With HSE06, we obtain for SnGe₃Se₂STe (space group No. 6) (remark: doubtful: it includes the strain energy of another functional's geometry) an energy of mixing from SnGe3Se3Te and SnGe3S3Te in the Pm structure of 5.508 meV/atom.